First-principles data

At the PBEsol level, AgCu$_{6}$Si (space group #187) shows a phonon-limited resistivity at 300 K of 7.5 μΩ cm.